DFT results

When the reaction Ru(Me-amd)2(CO)2* → Ru(Me-amd)(CO)2* + Me-amd* on Ru(0001) precovered with 5.7 NH per nm² (1.59 nm² cell, Me-amd: N,N'-dimethylacetamidinate) is calculated with rev-vdW-DF2 (remark: this method missed its lab check on clean surfaces' barriers; the clean surface was searched harder than the layer; it binds differently on the clean surface), the coverage-induced shift of the transition-state energy from its clean-surface value, both relative to the gas phase is 1.68 eV.

We ran r2SCAN+rVV10//rev-vdW-DF2 on the step CH3CH2OH* → CH3CH2O* + H* on hfac-precovered Rh(111) (1.3 hfac/nm²) (1.57 nm² cell, hfac: hexafluoroacetylacetonate) (remark: the same calculation in rev-vdW-DF2 missed its lab check on clean surfaces' barriers; the slab's lower magnetic state isn't used; the clean surface's cell may differ in width) and found that its coverage-induced shift of the transition-state energy from its clean-surface value, both relative to the gas phase is -0.15 eV.

We ran optB88-vdW//rev-vdW-DF2 on the reaction MoCl4* + Al* → MoCl3* + AlCl* on Mo(321) precovered with 5.4 Al per nm² (1.11 nm² cell) (remark: the same calculation in rev-vdW-DF2 missed its lab check on clean surfaces' barriers; the clean surface was searched harder than the layer; only an estimate, as no saddle converged) and found that its coverage-induced shift of the transition-state energy from its clean-surface value, both relative to the gas phase is 1.96 eV.

When the reaction Si2Cl6* → 2 SiCl3* on Co/Si-terminated CoSi(100) precovered with 1.3 iPr-amd per nm² (1.56 nm² cell, iPr-amd: N,N'-diisopropylacetamidinate) is calculated with rev-vdW-DF2 (remark: this method missed its lab check on clean surfaces' barriers; only an estimate, as no saddle converged; the clean surface's cell may differ in width), the coverage-induced shift of the transition-state energy from its clean-surface value, both relative to the gas phase is 0.60 eV.

We ran rev-vdW-DF2 on the reaction Mo((CH3)3CN)2(N(CH3)2)2* → Mo((CH3)3CN)2(CH3NCH2)(N(CH3)2)* + H* on Si-terminated tetragonal MoSi2(112) precovered with 19.4 Mo per nm² (in-plane cell area 1.65 nm²) (remark: this method missed its lab check on clean surfaces' barriers; the clean surface was searched harder than the layer; only an estimate, as no saddle converged) and found that its coverage-induced shift of the transition-state energy from its clean-surface value, both relative to the gas phase is -4.07 eV.

We ran RPBE//rev-vdW-DF2 on the step HCOOH* → CHOH* + O* on hfac-precovered Ir(111) (1.9 hfac/nm²) (1.61 nm² cell, hfac: hexafluoroacetylacetonate) (remark: the clean surface's cell may differ in width) and found that its coverage-induced shift of the transition-state energy from its clean-surface value, both relative to the gas phase is 0.58 eV.

We ran optB88-vdW//rev-vdW-DF2 on the surface reaction SiH3N(CH3)2* → SiH2N(CH3)2* + H* on silicon-terminated CoSi2(111) precovered with 1.8 PF3/nm² (in-plane cell area 1.12 nm²) (remark: the same calculation in rev-vdW-DF2 missed its lab check on clean surfaces' barriers; the clean surface was searched harder than the layer; the clean surface's value is doubtful) and found that its coverage-induced shift of the transition-state energy from its clean-surface value, both relative to the gas phase is 0.13 eV.

We ran optB88-vdW//rev-vdW-DF2 on SiH2Cl2* dissociation to SiH2Cl* + Cl* over Si-precovered, Si-terminated TaSi2(10-12) (11.8 adatoms/nm²) (in-plane cell area 1.53 nm²) (remark: the same calculation in rev-vdW-DF2 missed its lab check on clean surfaces' barriers; it binds differently on the clean surface) and found that its coverage-induced shift of the transition-state energy from its clean-surface value, both relative to the gas phase is 0.49 eV.

We ran rev-vdW-DF2 on H2* → 2 H* on Al-terminated Al3Ta(110) with 15.8 Ta atoms per nm² preadsorbed (in-plane cell area 1.4 nm²) (remark: this method missed its lab check on clean surfaces' barriers; it binds differently on the clean surface) and found that its coverage-induced shift of the transition-state energy from its clean-surface value, both relative to the gas phase is -1.31 eV.

We ran optB88-vdW//rev-vdW-DF2 on the reaction Ru(C6H6)(chd)* → Ru(cyclo[CH2CHCHCHCHCH])(C6H6)* + H* on Al-terminated RuAl(100) precovered with 22.3 Ru per nm² (1.61 nm² cell, chd: 1,3-cyclohexadiene) (remark: the same calculation in rev-vdW-DF2 missed its lab check on clean surfaces' barriers; the barrier may be far too high, as the path may not begin at the reactant's lowest pose; the saddle has no imaginary mode on a rigid slab; the program warned about an electronic state; the search may have missed a lower arrangement of the layer; DFT didn't follow the whole path; it binds differently on the clean surface) and found that its coverage-induced shift of the transition-state energy from its clean-surface value, both relative to the gas phase is -5.25 eV.

We ran RPBE//rev-vdW-DF2 on SiH2I2(ads) → SiHI2(ads) + H(ads) on WSi2(112) (tetragonal, Si termination, I precoverage 5.6 nm⁻²) (in-plane cell area 1.24 nm²) (remark: the layer has a lower arrangement that the search missed; the barrier may be too high, as the path starts above the reactants' lowest state; the surface itself rearranges; the layer rearranges into a higher form than its reference, and a lower one may exist; may include a further rebuilding of the surface; a lower path, on which other bonds change too, may exist; it binds differently on the clean surface) and found that its coverage-induced shift of the transition-state energy from its clean-surface value, both relative to the gas phase is 3.32 eV.

We ran optB88-vdW//rev-vdW-DF2 on Ti(N(CH3)2)4(ads) → Ti(N(CH3)2)3(ads) + N(CH3)2(ads) on C54-TiSi2(111) (Si termination) precovered with 13.2 H atoms per nm² (in-plane cell area 1.82 nm²) (remark: the same calculation in rev-vdW-DF2 missed its lab check on clean surfaces' barriers; the layer has a lower arrangement that the search missed; the surface itself rearranges; counts from the reactant's rearranged layer; the top may be too high, as its layer is in a higher form than the reactant's; the search may have missed a lower arrangement of the layer; may include a further rebuilding of the surface) and found that its coverage-induced shift of the transition-state energy from its clean-surface value, both relative to the gas phase is 1.49 eV.